DFT results

compound & symmetry & case & functional & remark & result & expt. \\
\hline
Ba-Pd-Ga compound BaPdGa & - & (110) film, thickness t ≈ 10 Å (ordered-cell indices), Ca substitution at the outermost Ba sites & hybrid DFT (HSE06) & - & calculated bandgap 0.00 eV & - \\
Pt-Ni compound PtNi$_3$ & I4/mmm & neutral nickel vacancy (site 3 of 3), Ni-rich limit, 32-atom supercell & r²SCAN+rVV10 & doubtful: it includes the strain energy of another functional's geometry & defect formation enthalpy ΔH$_f$ 1.45 eV & - \\
FePt4Pd4 & I4/mmm & (100) surface, 8.2 Å film & vdW-DF-cx & - & vacuum work function 4.87 eV & - \\
magnesium boride (MgB$_4$) & Pnma & beryllium atom occupying a boron lattice site (5-fold site), 1 in every 32 substituted & OFR2 & doubtful & substitutional energy 1.55 eV & - \\
V-Cr-Mn compound V$_4$CrMn & P4/mmm & (1 1 0) facet, slab thickness = 4.1 Å & DFT (LDA) & - & DOS within ~0.2 eV of E$_F$ 1.714 states/eV per atom & - \\
MgCuSTe & Cc & - & DFT (LDA) & - & calculated bandgap 0.00 eV & - \\
Ti3Nb2C2N3 & I4/mmm & - & PET-OMAD-S (machine-learned potential) & - & single-crystal elastic constant C44 112.8 GPa; polycrystalline Poisson's ratio ν (Hill average) 0.264; polycrystalline longitudinal sound velocity 8.478 km/s; S-wave velocity of the polycrystalline material 4.798 km/s; θ$_D$^el 735.6 K & - \\
BaCaZnIn & F-43m & Hf substituting for Ca, 1 in 8 & rev-vdW-DF2 & doubtful & DOS within ~0.4 eV of E$_F$ 0.709 states/eV per atom & - \\
Mn2AlO6 & - & (10-10) film, about 8 Å thick (on the ordered crystal's own axes) & DFT-PBEsol & - & total magnetic moment per atom 0.56 Bohr magnetons per atom & - \\
15R-SiC & - & manganese atom occupying a silicon lattice site (site 2 of 5), 1 in every 20 substituted & MS1 & - & calculated largest energy gap near the Fermi level 0.674 eV; calculated E$_{gap}$ (HOMO-LUMO) 0.000 eV & undoped SiC (15R, R3m): band gap 2.9 eV (indirect) \\
scandium palladium germanide (ScPd$_5$Ge$_2$) & Immm & - & DFT (r2SCAN) & - & calculated bandgap 0.00 eV & - \\
L12 MnPt$_3$ & - & lithium atom occupying a platinum lattice site, 1 in every 24 substituted & HSEsol & - & DOS within ~0.4 eV of E$_F$ 0.471 states/eV per atom; DOS spin polarization near E$_F$ 5.74 %; maximum atom-resolved spin moment 4.295 μ_B & - \\
K-Mg-Cd-Sn compound K$_4$MgCdSn$_2$ & P$\bar{6}$m2 & (11$\bar{2}$0) facet, slab thickness = 5.2 Å & HSE12s & - & electron affinity 2.06 eV & - \\
Ag$_2$In$_2$TeSe$_3$ & C2 & - & PET-MAD-S 1.6+D3(BJ) (machine-learned potential) & - & Hill shear modulus 11.14 GPa; Hill-averaged Young's modulus 30.95 GPa; highest Γ-point phonon frequency of the simulation cell 204.4 cm-1; formation energy referenced to the I$\bar{4}$2d phases of AgInTe$_2$ and AgInSe$_2$ 4.681 meV/atom; polycrystalline Poisson's ratio ν (Hill average) 0.390; polycrystalline longitudinal sound velocity 3.248 km/s & - \\
lanthanum iron aluminum carbide (La$_2$Fe$_2$Al$_2$C) & C2/m & potassium atom occupying a lanthanum lattice site, 1 in every 8 substituted & AM05 & doubtful: it includes the strain energy of another functional's geometry & substitutional energy 3.03 eV & - \\
Mg-La-Cu-Zn compound MgLaCuZn & F$\bar{4}$3m & - & PET-MAD-S 1.6 (machine-learned potential) & - & Hill shear modulus 14.70 GPa; Hill-averaged Young's modulus 40.42 GPa; single-crystal elastic constant C11 73.74 GPa; single-crystal elastic constant C12 43.99 GPa; single-crystal elastic constant C44 14.58 GPa; polycrystalline Poisson's ratio ν (Hill average) 0.375 & - \\